Calculated properties

HISS gives the (11-20) surface of CsYMnBr6 (space group P312) (10.5 Å film) a conduction band minimum below the vacuum level of 2.37 eV.
DFT-r2SCAN gives the (001) monoclinic KNO2 surface (space group P2_1/c) (10.1 Å film) a conduction band minimum below the vacuum level of 2.54 eV.
v2-sregTM predicts that a two-dimensional structure of monoclinic BiIn3Te6 (space group P2_1/m) (1 layer) has a conduction band minimum below the vacuum level of 4.25 eV.
HSE12s gives the (100) surface of TlSbF6 (space group C2/m) (15.3 Å film) a conduction band minimum below the vacuum level of 3.87 eV.
DFT-HSE06 gives the (010) monoclinic BiSO3F surface (space group P2_1/m) (7.1 Å film) a conduction band minimum below the vacuum level of 2.72 eV.
TM predicts that the (001) surface of CaZnO2 (space group Pnma) (16.0 Å film) has a conduction band minimum below the vacuum level of 4.40 eV.
r²SCAN+D3(BJ)-ATM predicts that the (11-20) hexagonal Ca3SeC3 surface (space group P-6m2) (8.1 Å film) has a conduction band minimum below the vacuum level of 2.05 eV.
DFT-PBEsol gives the (110) tetragonal CsKPdH2 surface (space group I4mm) (6.0 Å film) a conduction band minimum below the vacuum level of 1.47 eV.
DFT-r2SCAN predicts that the (11-20) surface of MgCdSTe (space group R3m) (10.8 Å film) has a conduction band minimum below the vacuum level of 3.68 eV.
DFT-HSE06 gives the (010) orthorhombic Cd3Hg2S4Te surface (space group Imm2) (8.5 Å film) a conduction band minimum below the vacuum level of 4.18 eV.
r²SCAN+rVV10 gives the (010) orthorhombic CaPb2Te3 surface (space group Immm) (16.0 Å film) a conduction band minimum below the vacuum level of 3.32 eV.
DFT-HSE06 gives the (110) surface of Ra2TlTaO6 (space group Fm-3m) (6.0 Å film) a conduction band minimum below the vacuum level of 4.38 eV.
MVS gives the (11-20) surface of CdZn2S2Se (space group R3m) (9.8 Å film) a conduction band minimum below the vacuum level of 3.44 eV.
vdW-DF3-opt2 gives the (100) monoclinic Ca3HfZr2N6 surface (space group C2/m) (14.1 Å film) a conduction band minimum below the vacuum level of 3.08 eV.
r²SCAN+D3(BJ) gives the (11-20) rhombohedral InGaNAs surface (space group R3m) (3.7 Å film) a conduction band minimum below the vacuum level of 3.70 eV.
DFT-HSE06 predicts that a (100) slab of TiGeO4 (about 9 Å thick (on the ordered crystal's own axes), with Sn for the outermost Ti) has a conduction band minimum below the vacuum level of 4.29 eV.
DFT-PBEsol predicts that the (100) orthorhombic SrCaMgAsSb surface (space group Cmc2_1) (4.5 Å film) has a conduction band minimum below the vacuum level of 3.03 eV.
DFT-PBEsol predicts that the (11-20) surface of GaAl4AsSb4 (space group R3m) (4.3 Å film) has a conduction band minimum below the vacuum level of 3.80 eV.
DFT-PBEsol predicts that the (100) surface of Cs2ReFBr5 (space group I4mm) (3.7 Å film) (remark: not the ground state) has a conduction band minimum below the vacuum level of 4.15 eV.
DFT-PBEsol predicts that the (11-20) surface of Cd2HgSe2Te (space group P3m1) (8.8 Å film) has a conduction band minimum below the vacuum level of 4.30 eV.
DFT-HSE06 predicts that a sheet of Mn2CoO6 has a conduction band minimum below the vacuum level of 6.59 eV.
DFT (LDA) predicts that the (110) surface of SrTcO3 (space group C2/m) (10.4 Å film) has a conduction band minimum below the vacuum level of 3.44 eV.
DFT-HSE06 gives a Se dopant on a S site (next to 2 Hf and 1 Zr) in a sheet of Hf3ZrS8 (1 in 24) a conduction band minimum below the vacuum level of 4.99 eV.
DFT-PBEsol predicts that the (100) surface of Cd2SnGeP4 (space group I-4) (8.7 Å film) has a conduction band minimum below the vacuum level of 4.25 eV.